Computed values

## tetragonal In3As2Sb (I-4m2)
DFT-PBEsol results
lattice parameter a: 4.417 Å
c: 18.64 Å
ρ: 5.627 g cm⁻³
average nearest-neighbor distance: 2.680 Å

## MgSnF6 (R-3)
DFT-r2SCAN results
remark: doubtful: two programs disagree under PBEsol
lattice parameter a: 5.197 Å
measured: a = 5.31, c = 13.58 Å (LiSbF6 type)

## trigonal Al6P2AsSb3 (P3m1)
DFT-r2SCAN results
lattice parameter a: 4.129 Å
c: 20.48 Å
ρ: 3.647 g cm⁻³
average nearest-neighbor distance: 2.488 Å

## triclinic ordered Al0.5In0.5GaS2Se (P1), ε_[010] = +2.4%, uniaxial
DFT-HSE06 results
lattice parameter a: 6.691 Å
b: 6.846 Å
c: 6.777 Å
ρ: 3.809 g cm⁻³
average nearest-neighbor distance: 2.330 Å
shortest Se nearest-neighbour distance: 2.321 Å

## tetragonal CaMg2Pd2 (I4/mmm)
DFT-r2SCAN results
lattice parameter a: 4.192 Å
c: 11.86 Å
ρ: 4.807 g cm⁻³
average nearest-neighbor distance: 2.764 Å
average nearest-neighbor distance around Pd (CN = 5): 2.660 Å

## monoclinic ordered Hf0.75Ti0.25O2 (C2/m), (001) biaxial strain, ε = -1.6%
DFT-r2SCAN results
lattice parameter a: 9.374 Å
b: 6.218 Å
c: 4.879 Å
ρ: 8.307 g cm⁻³
average nearest-neighbor distance: 2.005 Å
shortest O nearest-neighbour distance: 1.963 Å

## monoclinic Pt6CdAg3 (Pm)
DFT-r2SCAN results
lattice parameter a: 4.832 Å
b: 2.811 Å
c: 11.89 Å
ρ: 16.67 g cm⁻³
average nearest-neighbor distance: 2.794 Å
interaxial angle β in the conventional cell: 97.64 °

## tetragonal NaAgCl2 (P-4m2)
DFT-PBEsol results
remark: doubtful
lattice parameter a: 4.404 Å
c: 5.587 Å

## 3R-LaCuO2
DFT-HSE06 results
lattice parameter a: 3.833 Å
c: 17.08 Å
ρ: 5.372 g cm⁻³
average nearest-neighbor distance: 1.972 Å
measured: a = 3.833, c = 17.092 Å (delafossite)

## MgFePt2 (P4/mmm), -0.5% biaxial strain in the (001) plane
DFT-r2SCAN results
lattice parameter a: 2.838 Å
c: 7.270 Å
ρ: 13.33 g cm⁻³
average nearest-neighbor distance: 2.681 Å
shortest Mg nearest-neighbour distance: 2.763 Å
distance from magnesium to the furthest atom in its first coordination sphere: 2.838 Å

## rhombohedral Sc3In3GaN7 (R3m), (0001) biaxial strain, ε = +0.5%
DFT-r2SCAN results
lattice parameter a: 3.224 Å
c: 54.67 Å
ρ: 6.551 g cm⁻³
average nearest-neighbor distance: 2.255 Å
shortest Ga nearest-neighbour distance: 2.193 Å
distance from gallium to the furthest atom in its first coordination sphere: 2.196 Å

## BN (F-43m)
DFT-r2SCAN results
lattice parameter a: 3.613 Å
ρ: 3.494 g cm⁻³
average nearest-neighbor distance: 1.565 Å
shortest B nearest-neighbour distance: 1.565 Å
distance from boron to the furthest atom in its first coordination sphere: 1.565 Å
measured: a = 3.615 Å (cubic (fcc)), density 3.489 g/cm³ (zincblende, theoretical density from lattice)